Q: What does GFN1-xTB (tight binding) give for In6NP4As [P3m1] (at 2 GPa) (remark: without LO-TO splitting)?
A: The highest-frequency Γ mode without LO–TO splitting is 416 cm-1.

Q: What does rVV10 give for triclinic Hg3GeO4 [P1, no. 1]?
A: The mean atomic volume is 18.2 A^3/atom.

Q: What does GGA-PBEsol give for cubic Rh2ZnAl [Fm-3m, no. 225] (-1% strain applied along the [001] axis)?
A: The density of states within about 0.2 eV of the Fermi energy is 0.280 states/eV per atom, the average electron speed at the Fermi level is 7.701 10⁵ m/s, the strain energy is 0.932 meV atom⁻¹ and the uniaxial stress (+ tensile, − compressive) is -2.287 GPa.

Task: estimate the HSE06 result for AuCrS2 [R-3m] (+2% biaxial strain in the (10-10) plane, other dimensions held).
Answer: theoretical band gap 1.80 eV

Task: estimate the GGA-PBEsol result for In3Al3As5Sb [Cm].
Answer: average electron effective mass 0.04 m_0

Q: What does GGA-PBEsol give for orthorhombic ordered K0.5Rb1.5PdH2 [Amm2, no. 38]?
A: The mean atomic volume is 22.2 A^3/atom.

Task: estimate the r2SCAN+D3(BJ) result for trigonal HfZrPtS6 [P3m1, no. 156] (under biaxial strain of +1.5% in the (0001) plane).
Answer: softest optical mode frequency at q = 0 (negative if unstable) 22.94 cm-1

Q: What does LDA give for hexagonal Mg5In [P-62m, no. 189]?
A: The density of states within about 0.2 eV of the Fermi energy is 0.442 states/eV per atom.

Task: estimate the r²SCAN result for rhombohedral SrCu4Sb2 [R-3m, no. 166] (at the lattice parameters of SrCu4As2).
Answer: density of states within about 0.2 eV of the Fermi energy 0.280 states/eV per atom

Q: What does r²SCAN give for corundum V2O3 [R-3c, no. 167] (remark: doubtful: the cell's symmetry or starting geometry may have kept it from a lower structure; without LO-TO splitting)?
A: The highest-frequency Γ mode without LO–TO splitting is 570 cm-1.

Task: estimate the GGA-PBEsol result for monoclinic ordered CuAlS1.5Te0.5 [C2, no. 5] (under biaxial strain of +1.5% in the (100) plane).
Answer: mean atomic volume 20.2 A^3/atom

Task: estimate the r2SCAN+SOC result for trigonal Cs2TiF6 [P-3m1, no. 164].
Answer: theoretical band gap 5.53 eV

Q: What does M11 give for tetragonal Ba2F2ClBr [P4mm, no. 99]?
A: The theoretical Eg^dir is 11.21 eV.

Task: estimate the r²SCAN result for Sc3In3Ga2N8 [P2/m] (-1.2% biaxial strain in the (010) plane).
Answer: mean atomic volume 11.2 A^3/atom

Task: estimate the RPA@r2SCAN result for tetragonal SrCaHgGe [I-4m2, no. 119].
Answer: excess enthalpy over a mechanical mixture of Fm-3m Sr2HgGe and Fm-3m Ca2HgGe 6.772 meV atom⁻¹

Q: What does PET-OMat-S (machine-learned potential) give for tetragonal AgCd2InS4 [I-42m, no. 121] (under biaxial strain of -4.5% in the (001) plane) (remark: without LO-TO splitting)?
A: The highest-frequency Γ mode without LO–TO splitting is 303 cm-1.